Task: estimate the a collision-limit estimate on r²SCAN-D4//PBE0-D3(BJ) result for the gas-phase reaction Si(CH2Ph)F3 → SiF3 + CH2Ph (remark: not checked against measurements).
Answer: log10 of the upper limit to the high-pressure-limit rate constant (s⁻¹) at 200 °C -17.2, log10 of the upper limit to the high-pressure-limit rate constant (s⁻¹) at 300 °C -10.8 and log10 of the upper limit to the high-pressure-limit rate constant (s⁻¹) at 400 °C -6.3

Task: estimate the r²SCAN+rVV10//rev-vdW-DF2 result for the elementary step Mo(C6H6)2* + * → Mo(C6H6)* + C6H6* on Mo(110) (remark: the same calculation in rev-vdW-DF2 missed its lab check; the path may rise further; only an estimate, as no saddle converged).
Answer: intrinsic activation energy of the surface step, from the adsorbed reactant 0.07 eV and TS energy vs. gas-phase reactant -2.21 eV

Q: What does rev-vdW-DF2 give for CHCHCHCHC adsorbed on Al/Rh-terminated RhAl(110)?
A: The smallest bond length between C of the adsorbate and Rh of the surface is 2.02 Å, the smallest bond length between C of the adsorbate and Al of the surface is 2.15 Å, the smallest bond length between H of the adsorbate and Rh of the surface is 1.94 Å, the max. C-C bond length (adsorbate) is 1.42 Å and the longest C-H bond length in the adsorbate is 1.16 Å.

Task: estimate the binary-encounter-Bethe (BEB) theory on Hartree-Fock orbitals with an ωB97M-V threshold result for gaseous AlCl3(NH3) (name: amminetrichloroaluminium) (remark: not checked against measurements).
Answer: ⟨σ_ion v⟩ for Maxwellian electrons at kT_e = 2 eV 2.4e-16 m³/s, ⟨σ_ion v⟩ for Maxwellian electrons at kT_e = 3 eV 2.5e-15 m³/s, ⟨σ_ion v⟩ for Maxwellian electrons at kT_e = 5 eV 1.8e-14 m³/s and ⟨σ_ion v⟩ for Maxwellian electrons at kT_e = 10 eV 1e-13 m³/s